{"formula": "Pb₇S₅Se₂", "sg": "R3̄m, no. 166", "xc": "PBEsol", "elastic constant C33 [GPa]": 83.28, "elastic constant C44 [GPa]": 49.93, "Poisson's ratio (Hill average)": 0.267, "longitudinal speed of sound in a polycrystal [km/s]": 3.565, "transverse speed of sound in a polycrystal [km/s]": 2.011, "elastic Debye temperature [K]": 223.6}
{"formula": "B2Al3N3P2", "sg": "R3m", "xc": "PBEsol", "elastic constant C33 [GPa]": 407.7, "elastic constant C44 [GPa]": 64.93, "Poisson's ratio (Hill average)": 0.348, "Vickers hardness (empirical estimate) [GPa]": 7.922, "longitudinal speed of sound in a polycrystal [km/s]": 8.559, "transverse speed of sound in a polycrystal [km/s]": 4.137}
{"formula": "Sn2Se3", "sg": "R-3m", "xc": "LDA", "elastic constant C33 [GPa]": 49.95, "elastic constant C44 [GPa]": 9.36, "Poisson's ratio (Hill average)": 0.342}
{"formula": "HgCd₂S₂Se", "sg": "I4̄m2, no. 119", "xc": "PBEsol", "elastic constant C33 [GPa]": 68.92, "elastic constant C44 [GPa]": 23.61, "Poisson's ratio (Hill average)": 0.372, "longitudinal speed of sound in a polycrystal [km/s]": 3.633, "transverse speed of sound in a polycrystal [km/s]": 1.641, "elastic Debye temperature [K]": 185.6}